Formula, Case, Method, Remark, Result
a 5-layer stack of WSe2 in AbA CaC BcB CbC BcB stacking, "sites lettered from the bottom, anions in capitals", optB86b-vdW, not checked against measurements, VBM relative to the vacuum level above -5.024 eV; conduction band edge with respect to the vacuum level above the slab -3.975 eV
untwisted double-layer MoS2 with staggered AbA BcB stacking order, "bottom-up stacking notation, uppercase anions", rev-vdW-DF2 with spin-orbit coupling, not checked against measurements, "valence band maximum at the Γ point with respect to the top-surface vacuum level -5.735 eV; contribution of layer 1 from the bottom to the valence band maximum 46 %; contribution of layer 2 from the bottom to the valence band maximum 54 %; CBM energy at 0.53 of the distance from Γ to K, referenced to the top-surface vacuum level -4.500 eV; share of the CBM partial charge density in layer 1 from the bottom 62 %; share of the CBM partial charge density in layer 2 from the bottom 38 %"